Computed values

Compound; Case; Functional; Remark; Result
H interstitial defect in a low-density amorphous InGaZnO4 network (5.24 g cm⁻³); model 1 (168 atoms/cell); HISS; "a learned potential made the glass; the activation energy is too high, to judge by measurements"; long-range E_m from the lowest-energy site in the +1 charge state 1.27 eV
SiF3(NH3) + F channel of gas-phase SiF4(NH3) dissociation; -; ωB97M-V//ωB97X-D3(BJ); not checked against measurements; bond dissociation energy (BDE) at 0 K 6.88 eV